First-principles data

NiAl (Pm-3m), Nb on Ni's site; PBEsol (remark: not checked against measurements); defect formation energy relative to the lowest-energy Nb site at the Ni-rich limit where a native defect becomes spontaneous: 2.13 eV; defect formation energy relative to the lowest-energy Nb site at the Al-rich limit where a native defect becomes spontaneous: 0.14 eV; formation energy relative to the most stable Nb site, at the midpoint of the chemical potential range: 1.14 eV